Computed values

* tetragonal Ca2CdZn2Te5 (I-4m2): PET-MAD-S 1.6 (machine-learned potential) volume 35.5 Å³ per atom
* CaAl2Si2 (P63/mmc): HSE06 calculated bandgap energy 0.00 eV [measured: CaAl2Si2 (CaAl2Si2 type, P-3m1): band gap 0 eV (a metal, no gap)]